## monoclinic C5OTi6 (C2/m), neutral C vacancy defect (site 3 of 3), 36 atoms/cell
HSE results
density of states within about 0.4 eV of the Fermi level: 0.201 states/eV per atom

## Sn2GeN4 (Imma)
GGA-PBEsol results
bulk modulus: 189 GPa

## monoclinic ordered Sr4.5Ca0.5Si3 (C2/m)
HSEsol results
density of states within about 0.4 eV of the Fermi level: 0.382 states/eV per atom

## monoclinic Al5InN8Sc2 (Pm), neutral N vacancy defect (site 5 of 8), 32-atom supercell, referenced to the pure elements
SevenNet-l3i5+D3(BJ) (machine-learned potential) results
formation energy: 2.14 eV